When intermetallic IrAgIn₂ (Pmmm) (on the lattice of IrRhIn2) is calculated with BLYP, the average DOS within approximately ±0.2 eV of the Fermi level is 0.339 states/eV per atom and the Fermi-surface average of vF is 7.059 10⁵ m/s. We ran DFT-PBEsol on Ni3AgN (Pm-3m) (-3% biaxial strain in the (001) plane) and found that its net spin moment is 0.00 μB/atom.